{"formula": "ThPb", "sg": "I4₁/amd", "xc": "hybrid DFT (HSE06)", "DOS near EF (about ±0.2 eV) [states/eV per atom]": 0.689, "avg. Fermi velocity vF [10⁵ m/s]": 5.170}
{"formula": "SnZr₂Se₃Te₃", "sg": "P3m1", "xc": "hybrid DFT (HSE06)", "DOS near EF (about ±0.2 eV) [states/eV per atom]": 0.097}
{"formula": "CoPd", "sg": "Pmma", "case": "20 GPa", "xc": "DFT (LDA)", "DOS near EF (about ±0.2 eV) [states/eV per atom]": 1.066, "avg. Fermi velocity vF [10⁵ m/s]": 2.760, "near-EF spin polarization [%]": -74.69, "maximum spin magnetic moment on a single atom [μ_B]": 1.747, "measured": "CoPd (phase not stated) at ambient pressure: ordered moment = 2 μB (for Co, neutron diffraction)"}
{"formula": "face-centered cubic Rh", "case": "ε_[111] = +1.2%, uniaxial", "xc": "hybrid DFT (HSE06)", "DOS near EF (about ±0.2 eV) [states/eV per atom]": 0.888, "avg. Fermi velocity vF [10⁵ m/s]": 8.019, "strain energy [meV atom⁻¹]": 2.833, "uniaxial stress (tension positive) [GPa]": 5.602}
{"formula": "MgLaNi₂Sb₂", "sg": "P3̄m1", "xc": "DFT (r2SCAN)", "DOS near EF (about ±0.2 eV) [states/eV per atom]": 0.505}
{"formula": "SnWS2Se2", "sg": "Pm", "case": "at 4 GPa", "xc": "r2SCAN+rVV10", "DOS near EF (about ±0.2 eV) [states/eV per atom]": 0.231}
{"formula": "Hg₂ZnTe₃", "sg": "I4/mmm", "xc": "OFR2", "DOS near EF (about ±0.2 eV) [states/eV per atom]": 0.507}
{"formula": "CaMg₂Ge₂", "sg": "I4/mmm", "case": "at the lattice parameters of BaMg₂Ge₂", "xc": "LDA+U+SOC", "DOS near EF (about ±0.2 eV) [states/eV per atom]": 0.332}
{"formula": "Ti₆CoPd", "sg": "Pm3̄", "xc": "MS-PBEl", "DOS near EF (about ±0.2 eV) [states/eV per atom]": 1.437}
{"formula": "TiZnGa", "sg": "P6₃/mmc", "xc": "DFT (r2SCAN)", "DOS near EF (about ±0.2 eV) [states/eV per atom]": 0.440, "GH [GPa]": 87.49, "E_VRH [GPa]": 212.3, "elastic stiffness c11 [GPa]": 248.6, "elastic stiffness c12 [GPa]": 78.69, "elastic stiffness c13 [GPa]": 65.32}
{"formula": "FeRhPt", "sg": "I4mm", "xc": "DFT (PBEsol)", "remark": "not the ground state", "DOS near EF (about ±0.2 eV) [states/eV per atom]": 1.325, "avg. Fermi velocity vF [10⁵ m/s]": 3.395, "near-EF spin polarization [%]": 25.99, "GH [GPa]": 111.8, "E_VRH [GPa]": 289.9, "elastic stiffness c11 [GPa]": 433.2}
{"formula": "LaZn2GaAl", "sg": "Imm2", "case": "+1% biaxial strain in the (001) plane, other dimensions held", "xc": "rev-vdW-DF2", "DOS near EF (about ±0.2 eV) [states/eV per atom]": 0.308}
{"formula": "Fe₂PtAl₃", "sg": "P4/mmm", "case": "ε_[100] = +1%, uniaxial", "xc": "DFT (LDA)", "DOS near EF (about ±0.2 eV) [states/eV per atom]": 0.752, "near-EF spin polarization [%]": -34.81, "maximum spin magnetic moment on a single atom [μ_B]": 0.257}
{"formula": "HfZrSnSe₆", "sg": "P3m1", "xc": "DFT (LDA)", "DOS near EF (about ±0.2 eV) [states/eV per atom]": 0.403}
{"formula": "MgTiAg₄", "sg": "Cmmm", "case": "ε_[100] = -0.75%, uniaxial", "xc": "DFT (PBEsol)", "DOS near EF (about ±0.2 eV) [states/eV per atom]": 0.474, "strain energy [meV atom⁻¹]": 0.450, "uniaxial stress (tension positive) [GPa]": -1.294}
{"formula": "TiTeSe2", "sg": "Pm", "case": "+1.2% uniaxial strain along [100]", "xc": "r2SCAN+D3(BJ)", "remark": "doubtful: the average over energy may be far from the value at the Fermi level itself, and can even change the other way", "DOS near EF (about ±0.2 eV) [states/eV per atom]": 0.168}
{"formula": "AgCuIn₄", "sg": "C2/m", "xc": "DFT (r2SCAN)", "DOS near EF (about ±0.2 eV) [states/eV per atom]": 0.354}
{"formula": "LaCoAs", "sg": "I41md", "xc": "r2SCAN+rVV10", "DOS near EF (about ±0.2 eV) [states/eV per atom]": 0.984}
{"formula": "Ta₃RhFe₂Al₃", "sg": "P6̄2m", "case": "at the lattice parameters of Hf₃RhFe₂Al₃", "xc": "optPBE-vdW", "DOS near EF (about ±0.2 eV) [states/eV per atom]": 0.587, "near-EF spin polarization [%]": 6.34, "maximum spin magnetic moment on a single atom [μ_B]": 0.756}
{"formula": "Mg₂CdY₃Cu₃", "sg": "Amm2", "case": "(001) in-plane biaxial strain of -0.75%", "xc": "r2SCAN+D3(BJ)-ATM", "DOS near EF (about ±0.2 eV) [states/eV per atom]": 0.740, "strain energy [meV atom⁻¹]": 0.877, "avg. in-plane stress (+ = tension) [GPa]": -0.851}
{"formula": "PdAgZnCd", "sg": "F-43m", "xc": "hybrid DFT (HSE06)", "DOS near EF (about ±0.2 eV) [states/eV per atom]": 0.270, "avg. Fermi velocity vF [10⁵ m/s]": 13.82, "GH [GPa]": 18.26, "E_VRH [GPa]": 51.78, "elastic stiffness c11 [GPa]": 110.3, "elastic stiffness c12 [GPa]": 102.7}
{"formula": "HfTi₃Si₂Ge₂", "sg": "Pm", "case": "+1.5% strain along [001], no Poisson relaxation", "xc": "DFT (PBEsol)", "DOS near EF (about ±0.2 eV) [states/eV per atom]": 0.315, "strain energy [meV atom⁻¹]": 2.255, "uniaxial stress (tension positive) [GPa]": 3.148}
{"formula": "LaPtPdIn₂", "sg": "P4/nmm", "xc": "DFT (PBEsol)", "DOS near EF (about ±0.2 eV) [states/eV per atom]": 0.686}
{"formula": "TaRhNi₄", "sg": "F4̄3m", "xc": "r2SCAN-L", "DOS near EF (about ±0.2 eV) [states/eV per atom]": 1.094}
{"formula": "TiPdNi₂Ge₂", "sg": "P4mm", "xc": "PBEsol+SOC", "DOS near EF (about ±0.2 eV) [states/eV per atom]": 1.105, "maximum spin magnetic moment on a single atom [μ_B]": 0.002}
{"formula": "Li₂PdIn", "sg": "F4̄3m", "xc": "WC", "DOS near EF (about ±0.2 eV) [states/eV per atom]": 0.371, "avg. Fermi velocity vF [10⁵ m/s]": 8.843}
{"formula": "Hf₅Pd", "sg": "Cmmm", "xc": "DFT (PBEsol)", "DOS near EF (about ±0.2 eV) [states/eV per atom]": 1.186}
{"formula": "La₂Ir₃CuGa₄", "sg": "P4̄m2", "case": "(110) in-plane biaxial strain of +1%", "xc": "HSEsol", "DOS near EF (about ±0.2 eV) [states/eV per atom]": 0.563, "strain energy [meV atom⁻¹]": 0.983, "avg. in-plane stress (+ = tension) [GPa]": 0.838}
{"formula": "Cu₆SiGe", "sg": "Pmm2", "xc": "LDA (VWN)", "DOS near EF (about ±0.2 eV) [states/eV per atom]": 0.271}
{"formula": "Ti2SiGe", "sg": "C2/m", "case": "+0.5% biaxial strain in the (100) plane", "xc": "DFT (PBEsol)", "DOS near EF (about ±0.2 eV) [states/eV per atom]": 0.533, "strain energy [meV atom⁻¹]": 0.296, "avg. in-plane stress (+ = tension) [GPa]": 0.716}
{"formula": "Hg₂SnSiAs₄", "sg": "I4̄2m", "xc": "SCAN", "DOS near EF (about ±0.2 eV) [states/eV per atom]": 0.112}
{"formula": "MoCo₃Si₄", "sg": "R3", "xc": "DFT (r2SCAN)", "DOS near EF (about ±0.2 eV) [states/eV per atom]": 0.692}